[r2SCAN] vacant O site near the junction of GeO₂ with the (110) surface of Ge, 2-coordinated site (all Ge) in amorphous GeO₂, 0.3 Å away from interface 1 (remark: one site in one model; shallow levels aren't counted): stable defect charge state q from VBM to CBM of Ge = 0.00 e
[r2SCAN] a Ge vacancy near the interface of HfO2 on Ge(001), 1.8 Å into the Ge from interface 1, the upper (001) face of Ge against HfO2, at a site bonded to 4 Ge (remark: one site in one model; shallow levels aren't counted; the defect moves or rebonds away from this site; includes a wider rearrangement of the stack): stable defect charge state q from VBM to CBM of Ge = 2 e